{"formula": "RbLiCl2", "sg": "Cmcm", "case": "S(Cl) defect (4-fold site), 1 in 24", "xc": "HSE06", "substitutional energy [eV]": 3.1}
{"formula": "In2Se", "sg": "C2/m", "case": "Tl(In) defect (next to 4 In and 2 Se), 1 in 16", "xc": "r²SCAN", "remark": "doubtful: it includes the strain energy of another functional's geometry", "substitutional energy [eV]": 0.0}
{"formula": "Ca2ScAg3", "sg": "P4/mmm", "case": "In(Ag) defect (14-fold site), 1 in 12", "xc": "HSE06", "substitutional energy [eV]": -0.3}
{"formula": "RbK2Bi", "sg": "P-6m2", "case": "Ba substituting for K (next to 3 Bi and 6 K), 1 in 12", "xc": "GGA-PBEsol", "remark": "doubtful", "substitutional energy [eV]": -0.4}
{"formula": "YAu4Zn3", "sg": "R-3m", "case": "Sc(Y) defect, 1 in 4", "xc": "r2SCAN+SOC", "remark": "doubtful: it includes the strain energy of another functional's geometry", "substitutional energy [eV]": 0.6}
{"formula": "MgScInS4", "sg": "Imma", "case": "Sb(S) defect (next to 1 In, 2 Mg and 1 Sc), 1 in 16", "xc": "PET-OMat-S (machine-learned potential)", "substitutional energy [eV]": 3.2}
{"formula": "UNi2Ge2", "sg": "I4/mmm", "case": "Y(U) defect, 1 in 6", "xc": "SevenNet-0 (machine-learned potential)", "substitutional energy [eV]": -1.5}
{"formula": "ZrNb3CN3", "sg": "P3m1", "case": "P substituting for N (site 1 of 3), 1 in 12", "xc": "MS-B86bl", "remark": "doubtful: it includes the strain energy of another functional's geometry", "substitutional energy [eV]": 2.6}
{"formula": "AgBiF4", "sg": "I41md", "case": "Sn(Bi) defect, 1 in 4", "xc": "SCAN+rVV10", "substitutional energy [eV]": 0.1}
{"formula": "LaFeIn5", "sg": "P4/mmm", "case": "Pb(In) defect (12-fold site), 1 in 20", "xc": "GGA-PBEsol", "remark": "not the ground state", "substitutional energy [eV]": 0.1}
{"formula": "Ag2SeO3", "sg": "P21/c", "case": "Sb(Se) defect, 1 in 8", "xc": "MACE-MPA-0 (machine-learned potential)", "remark": "doubtful: it relaxed to a cell whose proportions differ from the given one's by over 8%", "substitutional energy [eV]": -0.7}
{"formula": "ZrWMo2S8", "sg": "P3m1", "case": "Bi substituting for Zr, 1 in 4", "xc": "PET-OMat-S (machine-learned potential)", "remark": "doubtful: it includes the strain energy of another functional's geometry", "substitutional energy [eV]": 5.3}